{"formula": "trigonal YGe2SbTe5", "sg": "P3m1, trigonal", "case": "-0.75% isotropic strain within the (0001) plane", "xc": "rev-vdW-DF2", "strain energy per atom [meV atom⁻¹]": 0.867, "average in-plane stress (tensile positive) [GPa]": -0.594}
{"formula": "hexagonal ordered Mo0.5W0.5S2", "sg": "P-6m2, hexagonal", "case": "+2% isotropic strain within the (0001) plane", "xc": "PET-MAD-S 1.6+D3(BJ) (machine-learned potential)", "strain energy per atom [meV atom⁻¹]": 13.57, "average in-plane stress (tensile positive) [GPa]": 5.841}